Simulation summary

| crystal | system | method | remark | areal density of W-Al bonds from electrode to oxide [per nm²] | mean length of W-Al bonds from electrode to oxide [Å] | areal density of W-O bonds from electrode to oxide [per nm²] | mean length of W-O bonds from electrode to oxide [Å] |
|---|---|---|---|---|---|---|---|
| W(110)/a-Al2O3/W(110) stack | interface 2 | DFT (r2SCAN) | one small model of the interface | 8.8 | 2.79 | 13.2 | 2.18 |